Calculated properties

Formula; Space group; Functional; net magnetization [Bohr magnetons per atom]
Cs3MnCl6; I4/mmm; r2SCAN+U+rVV10; 0.00